According to r²SCAN, the (101) surface plane of La-Pd-In compound LaPd4In2 (I4/mmm) (top layer 2 Pd, then In) has a perpendicular relaxation of the outermost palladium atoms away from the slab's central plane of -0.18 Å.